Computed values

At the PBEsol level, the (100) surface of Ga4AlAs5 (I-4) (13.5 Å film) shows an ionization potential (IP) of 4.5 eV.
At the AM05 level, a neutral As antisite on the Al site (AsAl) (site 2 of 2) in Ga3Al4As7 (R3) (28-atom cell, from the pure elements) (remark: doubtful: it includes the strain energy of another functional's geometry) shows an energy of formation of 2.2 eV.
At the r2SCAN+D4 level, a Cd substitutional on Zn (CdZn) in Mg3ZnO4 (Imm2) (1 in 4) shows a ΔE_sub of 1.4 eV.
At the HSE03 level, a (110) slab of BaSrIn (F-43m) (11.5 Å film) shows a calculated band gap of 0.0 eV.
At the HSE06 level, an Ag substitutional on Zn (AgZn) (site 4 of 5) in 15R-zinc(II) sulfide (R3m) (1 in 15) (remark: doubtful: a missing or small moment may come from starting with too little spin, or none) shows a calculated widest band gap in the vicinity of the Fermi level of 2.968 eV and a calculated E_LUMO − E_HOMO of 0.000 eV. Experiment gives undoped ZnS (phase not stated) a band gap of 3.7 eV (298 K).
According to PBEsol, a (100) film of AgAl (about 9 Å thick ({110} on the underlying cubic axes), with Ga for the outermost Al) (remark: doubtful) has a density of states N(E) averaged over approximately E_F ± 0.2 eV of 0.371 states/eV per atom.
At the r2SCAN level, a Bi substitutional on Ge (BiGe) in Nb4AlGeC2 (P-6m2) (25% Bi) shows a density of states N(E) averaged over approximately E_F ± 0.4 eV of 0.416 states/eV per atom.
According to PBEsol, Co11Pb4Si (Pm-3m) has a Voigt-Reuss-Hill Poisson ratio ν_VRH of 0.424, an isotropic aggregate V_P of 4.119 km/s, a S-wave velocity of the polycrystalline material of 1.500 km/s and a Θ_D (elastic) of 213.9 K.
According to LDA, ScPdAg (Cmcm) (remark: doubtful: it includes the strain energy of another functional's geometry) has a ΔE_f of -0.6 eV/atom.
According to r2SCAN, InVSe2 (P-6m2) has a density of states N(E) averaged over approximately E_F ± 0.2 eV of 0.556 states/eV per atom and a ⟨v_F⟩ of 3.542 10⁵ m/s.
At the mTASK level, a Pb substitutional on In (PbIn) in a sheet of InSbSe3 (25% Pb) (remark: doubtful) shows an E_vac − E_F of 5.3 eV.
At the HSE06 level, a (11-20) slab of In4N3As (P3m1) (3.7 Å film) shows a calculated smallest direct gap of 2.312 eV.